| formula | case | method | remark | result |
|---|---|---|---|---|
| amorphous InGaZnO₄ generated with a cooling rate of 270 K/ps | O atom (bonded to 1 Ga and 3 Zn at 1.87 to 2.15 Å), quenched structure 4, no defects | r²SCAN with semicore states | such values missed their lab check; a learned potential made the glass | ¹⁷O NMR quadrupolar coupling parameter C_Q -2.85 MHz |
| amorphous 10:1:1 indium-gallium-zinc oxide | O atom (neighbours Ga at 1.88 Å (which has 5 O), In at 2.18 Å (5 O), In at 2.31 Å (7 O); 2.91 Å from the defect) at an O vacancy holding two H (charge 0; as two H on metals; the missing O was bonded to 3 In and 1 Zn; nearest metals In at 2.1 Å, In at 2.2 Å, Zn at 2.3 Å, In at 3.1 Å and In at 3.2 Å) | HSE06 on r²SCAN geometries | such values missed their lab check; a learned potential made the glass | ¹⁷O NMR quadrupolar coupling parameter C_Q 3.93 MHz; asymmetry parameter η of the electric field gradient tensor 0.25 |
| amorphous 2:1:1 indium-gallium-zinc oxide | O atom (bonded to 1 In and 2 Ga; 3.89 Å from the defect) at an O vacancy holding one H (charge +1; as H on metal; the missing O was bonded to 1 In, 1 Ga and 1 Zn; nearest metals Ga at 1.8 Å, In at 2.3 Å, Zn at 2.6 Å, Ga at 3.3 Å and Zn at 3.5 Å) | LAK on r²SCAN geometries | such values missed their lab check; a learned potential made the glass | ¹⁷O NMR quadrupolar coupling parameter C_Q 4.69 MHz |
| amorphous indium-zinc oxide (1:2 In:Zn) | O atom (bonded to 1 In and 2 Zn; to 2 In and 2 Zn without the defect; 3.82 Å from the defect) at an O vacancy holding two H (charge +2; as one H on metal and a hydroxyl; the missing O was bonded to 2 In and 2 Zn; nearest metals Zn at 2.0 Å, In at 2.1 Å, In at 2.6 Å, Zn at 3.0 Å and Zn at 3.0 Å) | r2SCAN | such values missed their lab check; a learned potential made the glass | ¹⁷O NMR quadrupolar coupling parameter C_Q 2.45 MHz; asymmetry parameter η of the electric field gradient tensor 0.18 |
| amorphous indium-zinc oxide (1:3 In:Zn) | O atom (bonded to 2 In and 2 Zn; 3.52 Å from the defect) at interstitial H (charge +1; as a hydroxyl; nearest metals Zn at 2.4 Å, Zn at 2.5 Å, Zn at 2.6 Å, In at 2.7 Å and Zn at 2.8 Å) | r2SCAN | such values missed their lab check; a learned potential made the glass; includes a lasting rearrangement of the glass | ¹⁷O NMR quadrupolar coupling parameter C_Q 1.95 MHz; asymmetry parameter η of the electric field gradient tensor 0.76 |
| amorphous 5:1:6 indium-gallium-zinc oxide | O atom (bonded to 3 In and 1 Zn; 3.32 Å from the defect) at an O vacancy (charge +2; the missing O was bonded to 2 In and 1 Zn; nearest metals Zn at 2.1 Å, In at 2.4 Å, In at 2.4 Å, Zn at 3.0 Å and In at 3.3 Å) | LAK on r²SCAN geometries | such values missed their lab check; a learned potential made the glass; includes a lasting rearrangement of the glass | ¹⁷O NMR quadrupolar coupling parameter C_Q 1.83 MHz |
| amorphous 1:1:4 indium-gallium-zinc oxide | O atom (bonded to 1 In, 1 Ga and 1 Zn; 1.61 Å from the defect) at interstitial H (charge -1; as a hydroxyl; nearest metals Ga at 2.5 Å, In at 2.5 Å, In at 2.6 Å, In at 2.7 Å and Zn at 2.8 Å) | r2SCAN | such values missed their lab check; a learned potential made the glass; it may ionize in a larger cell; metals trap two of the electrons, and in HSE06 such forms are almost never as stable as charge +1; includes a lasting rearrangement of the glass | ¹⁷O NMR quadrupolar coupling parameter C_Q 2.61 MHz; asymmetry parameter η of the electric field gradient tensor 0.68 |
| amorphous 4:2:3 indium-gallium-zinc oxide | O atom (bonded to 1 In and 3 Zn at 1.94 to 2.20 Å), quenched structure 1, no defects | HSE06 on r²SCAN geometries | such values missed their lab check; a learned potential made the glass | ¹⁷O NMR quadrupolar coupling parameter C_Q -2.26 MHz |